Simulation summary

Q: What does DFT-r2SCAN give for a vacancy–vacancy defect pair (V_O–V_Hf) in hafnon (HfSiO4) (charge state 0) (remark: such values missed their lab check)?
A: The initial-state chemical shift of the oxygen 1s binding energy for one atom 3.0 Å from the centre of the defect, referenced to the perfect lattice is 2.45 eV, the initial-state O 1s BE shift vs. pristine bulk (one atom at 3.2 Å from the defect center, lower-valued of 2 distinct environments there) is -1.36 eV, the initial-state O 1s core-level binding energy shift relative to the pristine crystal for an atom 3.2 Å from the defect center (higher value of 2 inequivalent site types at that distance) is 0.06 eV, the initial-state chemical shift of the oxygen 1s binding energy for one atom 3.3 Å from the centre of the defect, referenced to the perfect lattice is 0.06 eV, the initial-state chemical shift of the silicon 2p binding energy for one atom 3.3 Å from the centre of the defect, referenced to the perfect lattice is 0.24 eV and the initial-state contribution to the O 1s XPS binding-energy shift from the pristine crystal, averaged over 2 atoms 3.4 Å from the defect centre is -0.05 eV.